At the ωB97M-V//ωB97X-D3(BJ) level, the gas-phase dissociative electron attachment e⁻ + HfCl3(NEtMe) → HfCl3 + NEtMe⁻ (remark: not checked against measurements) shows a minimum energy thermochemically required for the reaction at 0 K of 3.65 eV. At the B2GP-PLYP-D3(BJ)//ωB97X-D3(BJ) level, the electron-induced heterolytic cleavage InFBr → InF⁺ + Br⁻ in the gas phase (remark: not checked against measurements) shows a minimum energy thermochemically required for the reaction at 0 K of 8.04 eV. At the ωB97M-V//ωB97X-D3(BJ) level, dissociative electron attachment to gas-phase MoSF yielding F⁻ and MoS (remark: not checked against measurements) shows a minimum energy thermochemically required for the reaction at 0 K of 2.32 eV. At the CCSD(T)//ωB97X-D3(BJ) level, the gas-phase dissociative ionization e⁻ + ScH(vinyl)2 → ScH(vinyl) + C2H3⁺ + 2 e⁻ (remark: not checked against measurements) shows a minimum energy thermochemically required for the reaction at 0 K of 12.34 eV. According to PBE0-D3(BJ)//ωB97X-D3(BJ), the gas-phase DEA channel HfCl$_{4}$(AsH$_{3}$) + e⁻ → HfCl$_{4}$⁻ + AsH$_{3}$ (remark: not checked against measurements) has a minimum energy thermochemically required for the reaction at 0 K of -0.80 eV. At the r2SCAN-D4//ωB97X-D3(BJ) level, dissociative ionization of gas-phase CClBrI by electron impact to give CClBr⁺ + I + 2e⁻ (remark: not checked against measurements) shows a minimum energy thermochemically required for the reaction at 0 K of 10.56 eV. According to r2SCAN-D4//ωB97X-D3(BJ), dissociative electron attachment to gas-phase MnBr(CO)₃ yielding Mn(CO)₃⁻ + Br (remark: not checked against measurements; the double hybrid and the other functionals disagree; a ground state's spin is unsure) has a minimum energy thermochemically required for the reaction at 0 K of 2.13 eV. According to PBE0-D3(BJ)//ωB97X-D3(BJ), dissociative ionization of gas-phase CH$_{2}$FCH$_{2}$F by electron impact to give CH$_{2}$FCHF⁺ + H + 2e⁻ (parent molecule: 1,2-difluoroethane) has a minimum energy thermochemically required for the reaction at 0 K of 12.54 eV.